DFT results

| Formula | Case | Theory | Remark | Nuclear quadrupole coupling constant C_Q of ¹⁷O [MHz] |
|---|---|---|---|---|
| a-InGaZnO (In:Ga:Zn = 1:3:6) | O atom (bonded to 1 In, 1 Ga and 2 Zn; 3.47 Å from the defect) at an O vacancy (charge 0; the missing O was bonded to 2 In, 1 Ga and 1 Zn; nearest metals Zn at 1.8 Å, In at 1.8 Å, Ga at 2.3 Å, In at 2.6 Å and Zn at 3.3 Å) | LAK on r²SCAN geometries | such values missed their lab check; a learned potential made the glass; it may ionize in a larger cell | -2.21 |